| Formula | System | Method | Remark | Al 2p3/2 binding energy (referenced to the vacuum level of the adsorbate-free surface, calibrated to one measured line) [eV] |
|---|---|---|---|---|
| F-terminated amorphous Al2O3 (7.2 F nm⁻²) | Al atom (bonded to 3 Cl, and to F of the surface) of intact adsorbed AlCl3, at a coverage of 0.90/nm² | PBEsol ΔSCF on r2SCAN+rVV10 geometries | its lab check passed, but had no case like this; one small patch, and a learned potential made the glass; the surface is metastable, as it has a lower form; its calibration, in a metal, may not carry over; a bond of the surface opens | 81.43 |